Computed values

PbSiGe2 (Pmm2), P_{Si} defect, 25% P substitution / r²SCAN / mean density of states in a window of roughly ±0.4 eV centred on EF 0.166 states/eV per atom
ZrN (Immm) / vdW-DF2 / mean density of states in a window of roughly ±0.4 eV centred on EF 0.331 states/eV per atom
ordered Ta0.5Nb0.5C (R-3m), neutral v_{C} defect, 28-atom host supercell / r²SCAN / mean density of states in a window of roughly ±0.4 eV centred on EF 0.347 states/eV per atom
VAl (P4/mmm) / GGA-PBEsol / mean density of states in a window of roughly ±0.4 eV centred on EF 0.754 states/eV per atom
InCuCoSb (Pmn2_1) / GGA-PBE / mean density of states in a window of roughly ±0.4 eV centred on EF 0.617 states/eV per atom
Ga4As3N (P-43m) / revPBE (remark: doubtful) / mean density of states in a window of roughly ±0.4 eV centred on EF 0.093 states/eV per atom
LaPd2Sb2 (P4/nmm) / LDA / mean density of states in a window of roughly ±0.4 eV centred on EF 0.391 states/eV per atom
SnFe3 (Fm-3m) / GGA-PBE / mean density of states in a window of roughly ±0.4 eV centred on EF 0.866 states/eV per atom / spin polarisation near the Fermi level -35.83 % / highest spin magnetic moment among all atomic sites 2.510 μ_B [experiment: SnFe3 (D0_19, P63/mmc): ordered moment = 2.27 μB (for Fe, 77 K)]
Re2Nb3Sc (Imm2) / r²SCAN / mean density of states in a window of roughly ±0.4 eV centred on EF 0.504 states/eV per atom
ZrTiCN (R3m), neutral N_{C} defect, 28-atom host supercell / AM05 / mean density of states in a window of roughly ±0.4 eV centred on EF 0.313 states/eV per atom
A15 SnNb3 (Pm-3n) / LDA (VWN) (remark: doubtful) / mean density of states in a window of roughly ±0.4 eV centred on EF 1.082 states/eV per atom
lautite (CuAsS) / r²SCAN+D3(BJ) / mean density of states in a window of roughly ±0.4 eV centred on EF 0.078 states/eV per atom
Al4PBi2Sb (P3m1) / GGA-PBE / mean density of states in a window of roughly ±0.4 eV centred on EF 0.069 states/eV per atom
B2 RuSc (Pm-3m), Zr_{Sc} defect, 6.25% Zr substitution / r²SCAN / mean density of states in a window of roughly ±0.4 eV centred on EF 0.761 states/eV per atom
Cu3Au-type Ni3Mn / GGA-PBEsol / mean density of states in a window of roughly ±0.4 eV centred on EF 1.046 states/eV per atom / spin polarisation near the Fermi level 16.05 % / highest spin magnetic moment among all atomic sites 3.063 μ_B [experiment: ordered moment = 3.18 μB (for Mn, ordered alloy, average Mn moment)]
spinel Cu2GeO4 / GGA-PBEsol / mean density of states in a window of roughly ±0.4 eV centred on EF 0.512 states/eV per atom